Q: What does r2SCAN meta-GGA give for the (010) orthorhombic Ta₂Au surface (No. 69) (10.6 Å thick film)?
A: The density of states within about 0.2 eV of the Fermi level is 0.800 states/eV per atom.

Q: What does DFT (PBEsol) give for a (110) surface slab of PtAg₃Zn₄ (~8 Å thick, outermost Ag replaced by In)?
A: The density of states within about 0.2 eV of the Fermi level is 0.355 states/eV per atom.

Q: What does r²SCAN+SOC give for the (100) orthorhombic Rh₃Ga surface (No. 59) (8.7 Å thick film)?
A: The density of states within about 0.2 eV of the Fermi level is 1.045 states/eV per atom.

Q: What does r2SCAN meta-GGA give for the (110) tetragonal CaYS₂ surface (No. 123) (8.3 Å thick film)?
A: The density of states within about 0.2 eV of the Fermi level is 0.272 states/eV per atom.

Task: estimate the HSE12 result for the (100) tetragonal YPd₃Au₄ surface (No. 139) (4.1 Å thick film) (remark: doubtful).
Answer: density of states within about 0.2 eV of the Fermi level 0.296 states/eV per atom

Task: estimate the HSE06 hybrid DFT result for the (101̄0) hexagonal Hf₂ZrMo₃N₆ surface (No. 189) (4.4 Å thick film).
Answer: density of states within about 0.2 eV of the Fermi level 0.372 states/eV per atom

Task: estimate the DFT-LDA result for the (001) tetragonal Zr₂O surface (No. 136) (6.5 Å thick film).
Answer: density of states within about 0.2 eV of the Fermi level 0.956 states/eV per atom

Q: What does DFT (PBEsol) give for the (100) monoclinic TaNbWMo₃ surface (No. 11) (13.5 Å thick film) (remark: doubtful)?
A: The density of states within about 0.2 eV of the Fermi level is 0.647 states/eV per atom.

Task: estimate the WC result for the (010) surface of Cu2SnTe3 (Imm2) (19.3 Å film).
Answer: density of states within about 0.2 eV of the Fermi level 0.127 states/eV per atom

Q: What does WC give for the (0001) rhombohedral Ca₄Pd₂Au surface (No. 166) (8.1 Å thick film)?
A: The density of states within about 0.2 eV of the Fermi level is 0.641 states/eV per atom.

Task: estimate the HSEsol result for the (112̄0) trigonal TiTa₆Nb₂ surface (No. 164) (6.9 Å thick film).
Answer: density of states within about 0.2 eV of the Fermi level 0.953 states/eV per atom

Task: estimate the HSE06 hybrid DFT result for the (100) monoclinic Pd₄AgSn surface (No. 12) (16.8 Å thick film).
Answer: density of states within about 0.2 eV of the Fermi level 0.324 states/eV per atom